Computed values

crystal  system  theory  remark  result
an extra Ar atom in amorphous Ta36Si14N50  in one cell, at the most stable site, with nearby atoms N 2.59, N 2.64, N 2.68, N 2.70, Ta 2.85, Si 2.87, N 2.88, N 2.90, Ta 2.93, N 2.95, Si 2.97, Ta 3.12, Ta 3.16, Ta 3.41 Å away  DFT-r2SCAN  a learned potential made the glass  Ar Bader charge -0.09 e; rough estimate of the partial volume of argon 13.0 Å3; largest single-atom displacement in the host matrix (species: Ta) 0.71 Å
amorphous Ta3N5  one Ar atom, at one cell's bottleneck, in a ring of 5 Ta and 5 N atoms, centred 1.68 Å from the nearest atom of the undisturbed glass, closest contact Ar to N 2.50 Å, at the transition state  r²SCAN+rVV10  a learned potential made the glass; bonds of the glass change; a lower path may be missing  Ar Bader charge -0.08 e; max. glass-atom displacement 1.24 Å; E_strain (glass) 2.45 eV; residual deformation energy of the host after guest removal 0.32 eV
vitreous WO₃  one Ar atom, at rest in the deepest energy well of a single cell, centered 3.15 Å from the closest atom of the undisturbed matrix, with a closest contact of 3.19 Å between Ar and O  r²SCAN+rVV10  a learned potential made the glass; its cells are open ones, with large voids  Ar Bader charge 0.00 e; max. glass-atom displacement 0.04 Å; E_strain (glass) 0.00 eV